DFT results

1. stannite Cu₂HgGeTe₄, Zn incorporated on the Hg sublattice, site fraction 1/4: rev-vdW-DF2 (remark: doubtful: it includes the strain energy of another functional's geometry) substitution energy -0.57 eV